When a surface Al atom (bonded to 3 O, and to Cl of the adsorbate; 0.3 Å above the adsorbate-free surface's top heavy atom) beside reacted SiCl4 (split into Cl3Si (on Al and O) and Cl (on Al)) on bare α-Al2O3 (0001) substrate (coverage 0.73 per nm²) is calculated with HSE06 ΔSCF on r²SCAN+rVV10 geometries (remark: its lab check passed, but had no case like this; other products may be lower), the XPS chemical shift of Al 2p3/2 from the substrate component is 0.30 eV.

We ran PBEsol ΔSCF on r²SCAN+rVV10 geometries on a surface Al atom (bonded to F and 3 N; 1.7 Å below the adsorbate-free surface's top heavy atom; one of 3 alike) beside reacted AlCl3 (split into AlCl2 (on Al and F) and Cl (on Al)) on (0001) surface of AlN with three fluorine atoms for every four outermost aluminum atoms (coverage 1.00 per nm²) (remark: its lab check passed, but had no case like this; the slab has an unscreened polarization field; the slab's own field lowers the top's lines by roughly 0.55 eV against the substrate's; other products may be lower) and found that its XPS chemical shift of Al 2p3/2 from the substrate component is -0.37 eV.